Computed values

Calculations on dissolved Sn in RuTi [Pm-3m] (rich limits set by the pure elements or spontaneous vacancies, ignoring other compounds) with PBEsol on r2SCAN geometries (remark: the same calculation in r2SCAN missed its lab check; this route is in doubt) yield an activation energy for Ru-vacancy-mediated diffusion at equilibrium under Ru-rich conditions, referenced to the most stable site of 9.21 eV, an equilibrium activation energy for diffusion by the Ti vacancy mechanism, relative to its most stable site (Ru-rich limit) of 4.78 eV, an equilibrium activation energy for diffusion by the Ru vacancy mechanism, relative to its most stable site (Ti-rich limit) of 5.23 eV and an activation energy for Ti-vacancy-mediated diffusion at equilibrium under Ti-rich conditions, referenced to the most stable site of 6.84 eV.

Calculations on rhenium impurity atoms dissolved in tetragonal Ru2Al3 [I4/mmm] (element-rich limits at μ_i = μ_i(pure element) or where a vacancy formation energy reaches zero, other compounds neglected) with r²SCAN (remark: this method missed its lab check) yield an activation energy for Ru-vacancy-mediated diffusion at equilibrium under Ru-rich conditions, referenced to the most stable site of 6.87 eV, an equilibrium activation energy for diffusion by the Al vacancy mechanism, relative to its most stable site (Ru-rich limit) of 2.91 eV, an equilibrium activation energy for diffusion by the Ru vacancy mechanism, relative to its most stable site (Al-rich limit) of 3.56 eV and an activation energy for Al-vacancy-mediated diffusion at equilibrium under Al-rich conditions, referenced to the most stable site of 5.99 eV.